crystal & space group & case & method & remark & result \\
\hline
LuCr2Zn4 & I4/mmm & double counting: fixed, bands: r2scan, kelvin: 600 & r2SCAN+DMFT at 600 K with a fixed double counting & - & spectral weight on magnetic ions normalised to the total at the poorer edge of the DMFT energy gap, assigned 0 if there is no gap or a broad band sets it 0.00 % \\
AlCr3S4 & Pm-3m & - & r2SCAN meta-GGA & - & crystal density 3.97 g/cm^3; energy above the lowest-energy combination of other phases 131 meV atom⁻¹; cohesive energy E_c 4.07 eV per atom; DOS at the Fermi level 0.32 per eV per atom \\
MgO2V & I41/amd & - & r2SCANh & - & site magnetic moment (max.) 2.18 μ_B; volume magnetization μ_0M 0.00 T; min(E_non-FM) − E_FM -249 meV per magnetic atom \\
As2Mn2Ni & P-4m2 & - & r2SCAN meta-GGA & - & site magnetic moment (max.) 3.81 μ_B; volume magnetization μ_0M 0.00 T; abs((N_↑ − N_↓)/(N_↑ + N_↓)) at E_F 0.00 %; min(E_non-FM) − E_FM -21 meV per magnetic atom \\
lithium nitrate (LiNO3) & P6122 & - & r2SCAN meta-GGA & - & mean atomic volume 17.1 A^3/atom \\
Ce2MnSe4 & Pc & - & r2SCAN meta-GGA & - & ΔH_f -1.84 eV per atom \\
Al5MgNi & Cmc21 & - & r2SCAN meta-GGA & - & mean atomic volume 15.5 A^3/atom \\
lithium indium selenide (LiInSe2) & R-3m & - & r2SCAN+rVV10 & - & net spin moment 0.00 Bohr magnetons per atom \\
CeCl6CoIn & Pnn2 & - & r2SCAN+U & - & calculated minimum direct energy gap 1.81 eV \\
Cu3GaMg2O8 & P4332 & - & r2SCAN meta-GGA & - & ΔH_f -1.55 eV per atom \\
Fe2MgZr2 & P4/mbm & - & r2SCAN meta-GGA & - & shear modulus of elasticity 43 GPa; modulus of elasticity 112 GPa \\
N2O6Sn & P21 & - & r2SCAN+rVV10 & - & crystal density 3.49 g/cm^3; energy above the lowest-energy combination of other phases 62 meV atom⁻¹; cohesive energy E_c 4.09 eV per atom \\
O8Sr2Tc3 & Cmmm & - & HSE06 hybrid DFT & - & calculated band-gap energy 2.04 eV \\
CuNiF7 & Imma & - & the RPA on formation and cohesion (on r2SCAN's orbitals) & - & RPA cohesive energy 2.68 eV per atom; energy of formation from the elements within the RPA -1.28 eV per atom \\
CaNaSb & Pnma & - & derived from the RPA on a second structure type (on r2SCAN's orbitals) & - & absolute energy difference with respect to the ZrBeSi-type polymorph in the random-phase approximation 30 meV atom⁻¹ \\
FeReF7 & P-1 & - & HSE06+D3 & - & ΔH_f -2.28 eV per atom \\
orthorhombic-I zirconium dioxide & Pbca & - & the RPA on two polymorphs & - & RPA correction to the energy difference E − E_start 0.0 meV atom⁻¹; ΔE_RPA relative to the initial structure 0.0 meV atom⁻¹; reduction in the energy above the starting structure due to the RPA correction 0.0 meV atom⁻¹ \\
O5RuSr3 & C2/c & - & r2SCAN meta-GGA & - & site magnetic moment (max.) 1.16 μ_B; volume magnetization μ_0M 0.00 T; min(E_non-FM) − E_FM -25 meV per magnetic atom \\
Ge2Sb4Te3 & P-3m1 & - & r2SCAN+D4 & - & crystal density 5.96 g/cm^3; energy above the lowest-energy combination of other phases 51 meV atom⁻¹; DOS at the Fermi level 0.03 per eV per atom \\
NbNF2 & Pnma & - & r2SCAN+rVV10 & - & ΔH_f -2.40 eV per atom \\
Al3F7O & C2 & - & r2SCAN meta-GGA & - & crystal density 3.62 g/cm^3; energy above the lowest-energy combination of other phases 73 meV atom⁻¹; cohesive energy E_c 5.51 eV per atom \\
O5RuV & Cc & - & r2SCAN+rVV10 & - & mean atomic volume 10.3 A^3/atom \\
Ba2O6SiTi & R-3m & - & r2SCAN meta-GGA & - & mean atomic volume 12.4 A^3/atom \\
BC2Sr & P21/c & - & diffusion Monte Carlo on cohesion (with LDA's fixed nodes) & - & E_coh (DMC) 5.97 eV per atom \\
BaLaMnF7 & P21/c & - & r2SCAN+U & the magnetic order is undecided & site magnetic moment (max.) 4.26 μ_B; volume magnetization μ_0M 0.40 T; min(E_non-FM) − E_FM 0.0 meV per magnetic atom \\
Cu3InO3 & Pnna & - & r2SCAN+rVV10 & - & net spin moment 0.00 Bohr magnetons per atom \\
KNSn & P63mc & - & r2SCAN meta-GGA & - & crystal density 4.62 g/cm^3; cohesive energy E_c 3.08 eV per atom \\
HfO6Sn2Zr & P21/m & - & r2SCAN+rVV10 & - & mean atomic volume 14.7 A^3/atom \\
CoRuO3 & C2/m & - & r2SCAN+U & - & site magnetic moment (max.) 2.44 μ_B; volume magnetization μ_0M 0.00 T; abs((N_↑ − N_↓)/(N_↑ + N_↓)) at E_F 0.00 %; min(E_non-FM) − E_FM -26 meV per magnetic atom \\
CrMoO4 & Cmmm & - & HSE06 fit to orders, Monte Carlo & - & Curie temperature from HSE06 energy mapping 117 K \\
Co8Ge & I4/mmm & - & DFT (PBEsol) & - & ΔH_f -0.05 eV per atom \\
CuI5P & P3 & - & r2SCAN+rVV10 & - & ΔH_f -0.05 eV per atom \\